DFT results

According to SevenNet-0 (machine-learned potential), Au substituting for In in zinc-blende InAs (F-43m) (1 in 16) has a ΔE_sub of 0.5 eV.
According to PBEsol, Au substituting for Pt (site 3 of 3) in orthorhombic Ga3Pt4CaSr2 (C222, #21) (site fraction 1/12) has a ΔE_sub of 0.4 eV.
At the MS-PBEl level, N substituting for P in tetragonal ordered In0.25Ga0.75P0.5As0.5 (P-4m2, #115) (site fraction 1/8) (remark: doubtful: it includes the strain energy of another functional's geometry) shows a ΔE_sub of 1.7 eV.
According to r2SCAN, Co substituting for Au in monoclinic Au4Ti (C2/m, #12) (site fraction 1/24) has a ΔE_sub of 0.5 eV.
At the r2SCAN level, Sb substituting for Cu (site 2 of 2) in famatinite-type Cu3AsSe4 (site fraction 1/12) shows a ΔE_sub of 1.2 eV.
According to PBEsol, O substituting for N in fluorite-type uranium dinitride (site fraction 1/32) (remark: doubtful) has a ΔE_sub of -3.0 eV.
At the HSE06 level, K substituting for Ba in cubic TaHfBa2O6 (Fm-3m, #225) (site fraction 1/8) shows a ΔE_sub of 0.3 eV.
According to r2SCAN, Pb substituting for Mo in monoclinic AgMoZr6 (C2/m, #12) (site fraction 1/4) has a ΔE_sub of -0.8 eV.
According to optB88-vdW, Nb substituting for W (site 3 of 3) in orthorhombic ordered W0.75Mo0.25S0.5Te1.5 (Pmm2, #25) (site fraction 1/6) (remark: doubtful: it includes the strain energy of another functional's geometry) has a ΔE_sub of -1.2 eV.
At the vdW-DF3-opt2 level, Sn substituting for In (site 2 of 2) in orthorhombic ordered In0.75Al0.25P0.5As0.5 (Amm2, #38) (site fraction 1/12) (remark: doubtful: it includes the strain energy of another functional's geometry) shows a ΔE_sub of 0.8 eV.
According to optB88-vdW, Cu substituting for Sn in monoclinic SnGe6Se3Te4 (Cm, #8) (site fraction 1/4) (remark: doubtful: it includes the strain energy of another functional's geometry) has a ΔE_sub of 1.0 eV.
At the PBEsol level, S substituting for Sb (6-fold site) in indium(III) antimonide-IV (Cmcm, #63) (site fraction 1/12) shows a ΔE_sub of -0.7 eV.
At the r²SCAN+rVV10+SOC level, Pb substituting for Si (site 5 of 8) in triclinic ordered Si0.5Ge0.1875Sn0.3125 (P1, #1) (site fraction 1/16) (remark: doubtful: it includes the strain energy of another functional's geometry) shows a ΔE_sub of 0.9 eV.
According to PBEsol, Zn substituting for Ge in tetragonal Pd2Ge (I4/mmm, #139) (site fraction 1/8) has a ΔE_sub of 0.4 eV.
At the N12 level, Pb substituting for Ge in Fe6BGe2 (P-62m) (1 in 6) (remark: doubtful: it includes the strain energy of another functional's geometry) shows a ΔE_sub of 3.0 eV.
At the PBEsol level, Li substituting for Zn in tetragonal ZnCu2Au (P4/mmm, #123) (site fraction 1/8) shows a ΔE_sub of -0.3 eV.